Computed values

WO2I2 (I4/mmm) | rev-vdW-DF2 | energy above competing phases -42 meV/atom | states at Fermi level 0.21 per eV per atom